- Bi2 I4 O13 (P212121, No. 19): r2SCAN electronic contribution to the dielectric constant 4.50, lowest zone-center optical phonon frequency 29 cm⁻¹, highest Γ-point phonon frequency including LO–TO splitting 818 cm⁻¹, mean polar phonon frequency 71 cm⁻¹
- Cl1 F3 Sn2 (P213, No. 198): r2SCAN D_calc 4.57 g cm⁻³, energy relative to competing phases -16 meV per atom, E_coh per atom 3.86 eV atom⁻¹
- Po3 Sn4 Te1 (Pm-3m, No. 221): HSE06 computed energy band gap 0.00 eV
- Cl12 Sr1 Ta2 (I-42d, No. 122): r²SCAN+rVV10 pressure dependence of the mean index of refraction d⟨n⟩/dP 73.67 10⁻³ per GPa, highest photoelastic stress coefficient 30.37 per TPa, maximum acousto-optical figure of merit n⁶p²/(ρv³) for longitudinal sound waves 128.3 10⁻¹⁵ s³/kg, maximum n⁷p²/(ρv) for Brillouin scattering 983.8 10⁻⁹ m² s/kg
- Be1 Ni2 Zn2 (I4/mmm, No. 139): r2SCAN total magnetic moment per atom 0.00 μB/atom
- Bi1 H1 Li2 Mg1 (Immm, No. 71): optB86b-vdW D_calc 4.71 g cm⁻³, energy relative to competing phases 138 meV per atom, DOS at EF 0.20 per eV per atom
- Mg1 Mo1 N4 Sr2 (I-4, No. 82): HSE06 computed energy band gap 3.38 eV
- Be1 La2 Si5 (Amm2, No. 38): r²SCAN+rVV10 D_calc 4.67 g cm⁻³, energy relative to competing phases 163 meV per atom, E_coh per atom 4.96 eV atom⁻¹, DOS at EF 0.45 per eV per atom
- C1 Cd1 Sc3 (Pm-3m, No. 221): PBEsol volume 18.4 Å³ per atom
- KBH4 (potassium tetrahydridoborate) (P63mc, No. 186): r2SCAN low-frequency dielectric constant 3.7
- Na3 Rh1 Si1 (P-6m2, No. 187): r2SCAN width of the hyperbolic energy window 0.00 eV, C* (CIE L*C*h) 11, L* colour parameter 80, CIE a* 9, b* -5, smallest principal value of ħω_p 2.92 eV
- KAg2VS4 (I-42m): r2SCAN total magnetic moment per atom 0.00 μB/atom
- Te3 Tl5 (I4/mcm, No. 140): r²SCAN+rVV10 transport spin polarization (negative if minority spins dominate) 0.0 %, Fermi velocity (RMS average) 4.65 10⁵ m/s, minimum plasma frequency over all directions 1.88 eV, ρλ 47.2 10⁻¹⁶ Ω m², ρλ along the best axis 33.5 10⁻¹⁶ Ω m², ρλ along the worst axis 59.3 10⁻¹⁶ Ω m²
- Au1 Li3 O2 (Fmmm, No. 69): r2SCAN ⁷Li NQR frequency 0.309 MHz, quadrupole coupling constant CQ of ⁷Li 0.613 MHz
- Al1 As3 K2 Zn2 (P3m1, No. 156): HSE06 computed energy band gap 1.18 eV
- Li1 N4 Ti3 (Cmmm, No. 65), partner: TiN(001), face: (1 0 0): PET-OMAD, on a structure that it relaxed and DFT didn't work of adhesion Wad with TiN(001) from a machine-learning potential (structure relaxed with that potential, not DFT) 2.93 J/m², ratio of work of adhesion to work of cohesion for the interface with TiN(001) (relaxed and evaluated with a machine-learning interatomic potential, without DFT relaxation) 1.14
- Ga1 Ir1 Y1 (Pnma, No. 62): r2SCAN compression modulus 133 GPa
- LaInSb2 (Cmcm): r2SCAN phonon contribution to the resistivity at T = 300 K along the best-conducting axis 14.93 uOhm cm, ρ_max/ρ_min over crystal directions 53.35, phonon contribution to the resistivity at 77 K (Ziman formula, r2SCAN meta-GGA) 6.85 uOhm cm, phonon-limited (1/ρ)(dρ/dT) at T = 300 K from r2SCAN 0.34 % per K, Drude momentum relaxation time at T = 300 K calculated with r²SCAN 8.6 fs, r2SCAN plasma frequency 4.22 eV
- CaFe2O4-type BaLa2O4: DD-r²SCANH with spin-orbit coupling DD-r2SCANH minimum direct gap minus fundamental gap 0.12 eV
- Al2 Ge2 Mg1 (P-3m1, No. 164): r2SCAN computed energy band gap 0.00 eV
- Ga1 Sn1 Sr2 (Amm2, No. 38): r²SCAN+rVV10 maximum plasma frequency over all directions 3.35 eV, plasma frequency anisotropy (ωp,max − ωp,min) 2.40 eV
- MoAg4Zn5 (P4/mmm): a learned potential, Reuss's bound at 300 K, on a structure that the potential relaxed and DFT didn't MLIP-predicted bulk modulus (Reuss average) at 300 K 111.8 GPa
- Ca1 Cd1 Pb2 (P4/mmm, No. 123): PBEsol D_calc 8.52 g cm⁻³, DOS at EF 0.53 per eV per atom
- Ac2 In1 La1 (P4/mmm, No. 123): r²SCAN+rVV10 volume 35.7 Å³ per atom
- Cs2NaCrCl6 (Fm-3m): r²SCAN+rVV10 computed energy band gap 2.54 eV
- Al1 Bi2 Br1 Se4 (C2/m, No. 12): r²SCAN+D4 electron DOS mass 0.57 m₀, minimum energy separation to the next conduction band for states near the CBM 0.59 eV, electron effective mass in the lightest direction 0.21 m₀, electron effective mass in the heaviest direction 0.67 m₀, vertical energy gap from the conduction band edge to the next band up 0.78 eV, DOS effective mass md* for holes 0.86 m₀
- Mg1 Np1 O4 (Cmmm, No. 65): r2SCAN largest atomic magnetic moment 0.93 Bohr magnetons, saturation magnetic polarisation Js 0.00 T, E(lowest non-FM order) − E(FM) -7 meV per magnetic atom
- As4 Ba2 Mn2 Th1 (C2/m, No. 12): r2SCAN electron DOS mass 0.52 m₀, electron effective mass in the lightest direction 0.25 m₀, electron effective mass in the heaviest direction 1.88 m₀, vertical energy gap from the conduction band edge to the next band up 0.86 eV, DOS effective mass md* for holes 2.06 m₀, hole effective mass in the lightest direction 0.46 m₀
- In3 Te1 (Pm-3m, No. 221): r²SCAN+rVV10 D_calc 6.81 g cm⁻³, energy relative to competing phases 152 meV per atom, E_coh per atom 2.68 eV atom⁻¹, DOS at EF 0.48 per eV per atom
- hexagonal zirconium monophosphide (P63/mmc, No. 194): PBEsol isochoric thermal pressure coefficient γV at 300 K calculated with PBEsol 3.04 MPa/K, magnitude of (∂P/∂T)_V at 300 K from PBEsol 3.04 MPa/K
- Pb2ThO4 (P4/mmm): HSE06 computed energy band gap 2.72 eV
- BaCaSi (Pnma): LAK ΔEf -0.45 eV atom⁻¹